Calculated properties

crystal & symmetry & system & method & remark & result \\
\hline
Ir₄Pt₅ (100) & I4/mmm & 12.4 Å thick film & r2SCAN & - & mean distance to the nearest neighbour 2.647 Å; distance between the film's outermost nuclei 10.81 Å; shortest distance between two atoms 2.532 Å \\
Li₂Cd₂Ti & P4/m & - & r2SCAN & doubtful & volume 18.2 Å³ per atom \\
Co2WSi3 & P-4m2 & neutral Co vacancy, 24-atom cell, from the pure elements & WC & doubtful: it includes the strain energy of another functional's geometry & defect formation energy 3.63 eV \\
Nb₃Ru₅B₂ & P4/mbm & - & optB88-vdW & - & density of states within about 0.4 eV of the Fermi level 0.341 states/eV per atom \\
Mg3Zr4 & P63/m & (0001) surface, 9.9 Å film & HSE03 & - & work function 4.03 eV \\
Ca₄LaSe₅ (001) & I4/mmm & 14.8 Å thick film & HISS & - & work function 2.35 eV \\
ScO & P6₃/mmc & - & r2SCAN & - & lattice constant a 3.107 Å; lattice constant c 5.342 Å \\
Ti₂GaN & - & thin film exposing the (11-20) face, ~9 Å thick, indexed on the ordered crystal's axes, outermost Ti replaced by Zr & HSE06 & doubtful & work function 3.21 eV \\
BaIrPdIn2 & P4/nmm & neutral In-on-Ir antisite, 30-atom cell, from the pure elements & HSE06 & doubtful: it includes the strain energy of another functional's geometry & defect formation energy -0.03 eV \\
Ti2Ag & I4/mmm & - & optPBE-vdW & - & density of states within about 0.4 eV of the Fermi level 0.884 states/eV per atom \\
Sc₄TiIr₅ & P4/mmm & - & SCAN+rVV10 & doubtful & density of states within about 0.2 eV of the Fermi level 0.395 states/eV per atom \\
HfTa3Si2 & Fmm2 & neutral C interstitial, 36-atom cell, from the pure elements & r2SCAN & - & defect formation energy 1.21 eV \\